{"compound": "hR24-tungsten triboride", "system": "isolated Ge impurity", "method": "r²SCAN", "solution energy of Ge on the B site [eV]": 4.16, "solution energy of Ge on the B site at saturation [eV]": 4.16, "ΔV per Ge-for-B substitution [Å^3]": 11.0, "solute–vacancy binding energy of Ge substituting for B [eV]": 2.77}